First-principles data

K2CdSnO4 in I-4 by vdW-DF3-opt2 => electron band mass 0.36 m₀